1. amorphous HfO2 with 6.7 OH per nm², reaction O-H* + Y(MeCp)3 → O-Y(MeCp)2* + MeCpH (Y(MeCp)3 = tris(methylcyclopentadienyl)yttrium) at a full inhibitor layer of butanethiol (bound by BuSH + OH* → C4H9S* + H2O; 3.3 per nm²), 1.19 nm² cell, gas at 10 Pa: transition-state theory on ωB97M-V//r2SCAN+rVV10 (remark: not checked against measurements; a spectator ligand has slipped on or left its metal; a surface atom is drawn up, over an unknown barrier; an unconfirmed saddle; crowded by its periodic images; one patch of a glass that a learned potential made; with estimated vibrations) log10[k(250 °C)/s⁻¹] for the adsorbed precursor state reacting -11.7